DFT results

formula & symmetry & theory & B$_{0}$ [GPa] \\
\hline
MgRuRhSi & F-43m & GGA-PBEsol & 208 \\
HfIrCuAl & F-43m & GGA-PBEsol & 187 \\
CdBe$_{2}$S$_{3}$ & I-4m2 & PET-OMAD-S (machine-learned potential) & 79 \\
Rb$_{5}$KO$_{2}$Te & P4/mmm & GGA-PBEsol & 17 \\
ordered Ba$_{0.5}$Ca$_{0.5}$CdAg & P-3m1 & HSE & 32 \\
ordered SrS$_{0.75}$Se$_{0.25}$ & Pm-3m & PET-OMAD-S (machine-learned potential) & 48 \\
ordered PbSe$_{0.8}$Te$_{0.2}$ & C2/m & SevenNet-0 (machine-learned potential) & 41 \\
ordered ZnS$_{0.25}$Se$_{0.5}$Te$_{0.25}$ & I-42m & GGA-PBEsol & 64 \\
BaAg$_{2}$Sn$_{3}$ & P6/mmm & MACE-MPA-0 (machine-learned potential) & 39 \\
CaLa$_{2}$InS & P4/mmm & r²SCAN & 49 \\
Ba$_{2}$ScO$_{3}$F & P4/nmm & HSE & 90 \\
Y$_{2}$AgSi & Amm2 & MACE-MPA-0 (machine-learned potential) & 65 \\